LaRh$_{4}$Sc$_{5}$(101) surface (P4/mmm), slab thickness = 12.6 Å by optB88-vdW (remark: doubtful: it includes the strain energy of another functional's geometry) → surface energy 1.80 J/m²
Hf$_{3}$InTi$_{2}$, (010) surface slab, thickness ≈ 13 Å, indexed as {110} in the underlying tetragonal cell by optPBE-vdW → work function 4.23 eV